Calculated properties

With HSE06 on r2SCAN geometries, we obtain for an O atom (bonded to 4 In; 3.06 Å from the defect) at an O vacancy (charge +2; the missing O was bonded to 3 In; nearest metals In at 2.3 Å, In at 2.3 Å, In at 2.6 Å, In at 3.0 Å and In at 3.5 Å) in In₂O₃ with an amorphous structure (remark: such values missed their lab check; a learned potential made the glass; includes a lasting rearrangement of the glass) a ¹⁷O QCC (C_Q) of 2.08 MHz.